Simulation summary

hybrid DFT (HSE06) run on chalcopyrite AgGaSe2 [I-42d] finished: E_form = -0.6 eV atom⁻¹ [measured: formation enthalpy = -239.4 kJ/mol (298 K, EMF)]
WC run on SrCo2N2 [I4/mcm] finished: E_form = -0.6 eV atom⁻¹
r²SCAN+D3(BJ)-ATM run on CaYO2Cl [#12] finished: E_form = -3.4 eV atom⁻¹
DFT (r2SCAN) run on Mg2C3 [#12] finished: E_form = 0.0 eV atom⁻¹ [measured: Mg2C3 (Pnnm): formation enthalpy = 79.5 kJ/mol (298 K)]